tetragonal ordered Cd0.5Zn0.5O (P-4m2, No. 115), [110], [001] shear strain component = +4.5% by WC (remark: without LO-TO splitting) => highest phonon wavenumber at q = 0 (without LO–TO splitting) 508 cm⁻¹
InGa3TeSe3 (P3m1), +0.75% biaxial strain in the (0001) plane by PBE+D3(BJ) (remark: without LO-TO splitting) => highest phonon wavenumber at q = 0 (without LO–TO splitting) 293 cm⁻¹
monoclinic In2GaAl3Sb6 (Cm, No. 8) by MACE-MPA-0 (machine-learned potential) (remark: without LO-TO splitting) => highest phonon wavenumber at q = 0 (without LO–TO splitting) 289 cm⁻¹
rhombohedral ordered Sn0.2Si0.8C (R3m, No. 160) by PBE (remark: without LO-TO splitting) => highest phonon wavenumber at q = 0 (without LO–TO splitting) 907 cm⁻¹
tetragonal ordered Ba0.5Sr0.5Bi3 (P4/mmm, No. 123) by PBEsol (remark: without LO-TO splitting) => highest phonon wavenumber at q = 0 (without LO–TO splitting) 118 cm⁻¹
trigonal ordered Sn0.25Ge0.75 (P3m1, No. 156), [1-100], [11-20] shear strain component = +4.5% by GFN1-xTB (tight binding) (remark: without LO-TO splitting) => highest phonon wavenumber at q = 0 (without LO–TO splitting) 241 cm⁻¹
AgCuS (Cmcm), -3.6% biaxial strain in the (010) plane by r²SCAN (remark: without LO-TO splitting) => highest phonon wavenumber at q = 0 (without LO–TO splitting) 304 cm⁻¹
B2 NiAl, biaxially strained by +1.6% in the (111) plane by PBEsol (remark: without LO-TO splitting) => highest phonon wavenumber at q = 0 (without LO–TO splitting) 311 cm⁻¹
rock-salt HfB (Fm-3m, No. 225) by MACE-MPA-0 (machine-learned potential) (remark: without LO-TO splitting) => highest phonon wavenumber at q = 0 (without LO–TO splitting) 234 cm⁻¹
WMoCo6 (P-6m2) by SevenNet-0 (machine-learned potential) (remark: without LO-TO splitting) => highest phonon wavenumber at q = 0 (without LO–TO splitting) 281 cm⁻¹
tetragonal GeBiSbS4 (I-4m2, No. 119) by LDA (remark: without LO-TO splitting) => highest phonon wavenumber at q = 0 (without LO–TO splitting) 234 cm⁻¹
Ti5C2N3 (R-3m) by PET-MAD-S 1.6 (machine-learned potential) (remark: without LO-TO splitting) => highest phonon wavenumber at q = 0 (without LO–TO splitting) 638 cm⁻¹
trigonal ordered ZnSe0.5Te0.5 (P3m1, No. 156) by r²SCAN (remark: without LO-TO splitting) => highest phonon wavenumber at q = 0 (without LO–TO splitting) 209 cm⁻¹
Ge2BiSb3Te8 (C222) by PET-MAD-S 1.6 (machine-learned potential) (remark: without LO-TO splitting) => highest phonon wavenumber at q = 0 (without LO–TO splitting) 152 cm⁻¹
orthorhombic Pb2TiZrO6 (Amm2, No. 38) by PBEsol (remark: without LO-TO splitting) => highest phonon wavenumber at q = 0 (without LO–TO splitting) 787 cm⁻¹
orthorhombic ordered Ge0.375Si0.625 (Amm2, No. 38), biaxially strained by +4.5% in the (001) plane by PBEsol (remark: without LO-TO splitting) => highest phonon wavenumber at q = 0 (without LO–TO splitting) 444 cm⁻¹